Computed values

crystal; space group; case; theory; remark; result
AgBa₄Rh₂; I4̄2d; Au_Ag, 1 in 4; HSE06; -; density of states within about 0.4 eV of the Fermi energy 0.408 states/eV per atom
GaIrMn₂; P4/mmm; Zn_Ga, 1 in 8; r²SCAN; "not the ground state; doubtful: it relaxed to a cell whose proportions differ from the given one's by over 8%"; "density of states within about 0.4 eV of the Fermi energy 0.479 states/eV per atom; near-EF spin polarization -24.22 %; total spin moment per cell 64.44 μB; largest local magnetic moment (spin contribution) 3.904 μB"
Nb4Mo3Rh; Pmmm; Sc substituting for Nb (next to 4 Mo and 4 Rh), 1 in 16; r2SCAN+SOC; -; density of states within about 0.4 eV of the Fermi energy 0.629 states/eV per atom
TaNb2N3; P-3m1; -; HSE06; -; density of states within about 0.4 eV of the Fermi energy 0.145 states/eV per atom
Co₃IrMn₄Rh₄Si₄; P4̄3m; -; r²SCAN; -; "density of states within about 0.4 eV of the Fermi energy 0.229 states/eV per atom; near-EF spin polarization 91.79 %; largest local magnetic moment (spin contribution) 3.632 μB; MnRhCoSi–MnRhIrSi mixing energy (F4̄3m endmembers as reference) -3.091 meV/atom"
NbPdCu4; F-43m; neutral Cu vacancy, 24-atom cell; rev-vdW-DF2; -; density of states within about 0.4 eV of the Fermi energy 0.521 states/eV per atom
HfO₉Sr₃V₂; P3̄m1; Cr_V, 1 in 4; HSE06; -; "density of states within about 0.4 eV of the Fermi energy 0.001 states/eV per atom; total spin moment per cell 5 μB; largest local magnetic moment (spin contribution) 2.481 μB"
AlPd₃Pt₄; I4/mmm; -; SG4; -; density of states within about 0.4 eV of the Fermi energy 0.960 states/eV per atom
In₃IrLa₃Sn₂; P31m; neutral Ir_In, 27-atom cell; r²SCAN; -; density of states within about 0.4 eV of the Fermi energy 0.401 states/eV per atom
As₃La₂Pd₄Te; P4̄m2; neutral V_As (5-fold site), 30-atom cell; PBEsol; -; density of states within about 0.4 eV of the Fermi energy 0.499 states/eV per atom
B₂Fe₃U; P6/mmm; -; PBEsol; -; density of states within about 0.4 eV of the Fermi energy 0.860 states/eV per atom
CuRu₄Ta₃; Pmmm; neutral V_Ru (next to 2 Cu, 6 Ru and 6 Ta), 32-atom cell; HSE06; -; density of states within about 0.4 eV of the Fermi energy 0.251 states/eV per atom
Au2CuSn; R3m; Zn substituting for Au (11-fold site), 6.25% Zn; HSE06; -; density of states within about 0.4 eV of the Fermi energy 0.256 states/eV per atom
Ag₃Al₄Ba₂Zn; P4̄m2; neutral Zn_Al (site 3 of 3), 30-atom cell; r²SCAN; -; density of states within about 0.4 eV of the Fermi energy 0.501 states/eV per atom
CaGePd₂Si; P4/nmm; -; r²SCAN; -; density of states within about 0.4 eV of the Fermi energy 0.475 states/eV per atom
Ni₃Si; Pm3̄m; Au_Si, 1 in 8; rev-vdW-DF2; -; density of states within about 0.4 eV of the Fermi energy 0.887 states/eV per atom